DFT results

| Formula | Symmetry | Case | Method | Remark | Result |
|---|---|---|---|---|---|
| delafossite YCuO2 | R-3m | Sn substituting for Y, 1 in 7 | r2SCAN+SOC | - | cell spin magnetic moment 1 Bohr magnetons; largest on-site spin moment 0.305 Bohr magnetons; maximum absolute local orbital moment 0.000 Bohr magnetons |
| PdCo2Ta4Se12 | - | two-dimensional structure | PBEsol | doubtful: the moment doesn't fit the electron count, so bands are partly filled on this k-mesh | largest on-site spin moment 0.042 Bohr magnetons |
| Cu9Sn2Sb | C2/m, No. 12 | - | LDA | - | near-Fermi-level density of states (DOS, window half-width ≈ 0.4 eV) 0.290 states/eV per atom |
| (010) AgOF surface | C2/m, No. 12 | film thickness 9.6 Å | r²SCAN | - | VBM depth below vacuum 5.70 eV |